DFT results

Bi2Y2Ba2S (I4/mmm) by GGA-PBEsol -> compression modulus 44 GPa
Au5Pt4 (I4/mmm) by GGA-PBEsol -> compression modulus 218 GPa